Ba2Au3Zn4Bi [P-4m2] | r²SCAN | volume per atom 24 Å³ per atom
trigallium heptachloride [Pna2_1] | r2SCAN+rVV10 | average net Bader charge per Ga atom 1.36 e | average net Bader charge per Cl atom -0.58 e
Pd13S2 [P-1] | r²SCAN | PDOS(EF) of palladium 4d orbitals per eV per atom of Pd 0.48 | PDOS(EF) of sulfur 3p orbitals per eV per atom of S 0.49
C13H13N3O [Pc] | HSE | computed direct gap Eg^dir 3.94 eV | computed band gap including spin-orbit coupling 3.94 eV
Ca2RhPt3Sn4 [P-4m2] | r²SCAN | optical absorption per unit volume of a small spherical particle in water between 400 and 700 nm 27 μm²/μm³ | optical absorption per unit volume of a small spherical particle in water between 700 and 1350 nm 5.0 μm²/μm³
BaAg2SiTe2Se2 [C2] | r2SCAN+rVV10 | bulk modulus divided by modulus of rigidity 2.37 | longitudinal speed of sound 2.96 km/s | transverse speed of sound 1.54 km/s | average acoustic velocity 1.73 km/s | Debye temperature (ΘD) 168 K | minimum lattice contribution to the thermal conductivity 0.36 W/m·K
Fe5Si [P-3m1] | r²SCAN | DOS at EF 0.64 per eV per atom
orthorhombic zirconium(IV) nitride | r2SCAN shifted to the HSE06 gap | computed absorption edge offset above Eg 0.20 eV | photon energy at which the direct absorption coefficient reaches 10 μm⁻¹ 3.13 eV | coefficient of direct absorption for 589 nm light 0.38 per μm | ideal solar conversion efficiency of a 0.5 micron thick PV cell without phonon-assisted absorption 17.5 %
ordered Na0.5Li0.5GeBr3 [C2/c] | r2SCAN+rVV10 | me* 1.00 m_0
FeGeOSe [P2_12_12_1] | r2SCAN shifted to the HSE06 gap | refractive index along the a axis at 589 nm 3.65 | nb(589 nm) 3.41 | refractive index nc at 589 nm 3.80
VWNiIr [Pmmm], 193Ir Mössbauer spectrum | r²SCAN | isomer shift at Ir nuclei with respect to a metallic Ir absorber 1.55 mm/s
NpCuAs2 [P4/nmm] | r²SCAN | average volume of neptunium atoms by Bader partitioning 20.6 Å3 | average volume of copper atoms by Bader partitioning 12.7 Å3 | average volume of arsenic atoms by Bader partitioning 21.9 Å3